DFT results

## Lu<sub>2</sub>InSi<sub>2</sub>(310) slab in P4/mbm, tetragonal
DFT-r2SCAN results
surface energy: 1.06 J/m²

## B14As3P11 in P-4m2, (101) surface
r2SCAN+rVV10 results
remark: may be polar
surface energy: 2.30 J/m²

## Sc<sub>2</sub>Mg<sub>3</sub>Pb<sub>3</sub>(0001) slab in P6<sub>3</sub>/mcm, hexagonal
DFT-r2SCAN results
surface energy: 0.69 J/m²

## NiAg<sub>4</sub>Sn<sub>4</sub>(10-14) slab in P-6m2, hexagonal, no spin
DFT-r2SCAN results
surface energy: 0.78 J/m²

## Sm2Zr2O7 in Fd-3m, (111) surface
DFT-r2SCAN results
surface energy: 1.08 J/m²

## DySCl(001) slab in Pmmn, orthorhombic
r2SCAN+rVV10 results
surface energy: 0.13 J/m²

## ScZrRh<sub>2</sub>SbTe(001) slab in P-4m2, tetragonal
r2SCAN+rVV10 results
remark: may be polar
surface energy: 1.68 J/m²

## AgSe(10-10) slab in P6<sub>3</sub>mc, hexagonal
DFT-r2SCAN results
surface energy: 0.06 J/m²

## T2-MgAl<sub>2</sub>C<sub>2</sub>(01-11) slab
r2SCAN+rVV10 results
surface energy: 1.78 J/m²

## Mg3HfSn4I18 in P3, (2-1-16) surface
DFT-r2SCAN results
surface energy: 0.10 J/m²

## GaAlTe<sub>3</sub>(110) slab in Cc, monoclinic
r2SCAN+rVV10 results
remark: may be polar
surface energy: 0.56 J/m²

## Al<sub>5</sub>GeSe<sub>4</sub>(0001) slab in P-3m1, trigonal
DFT-r2SCAN results
surface energy: 0.03 J/m²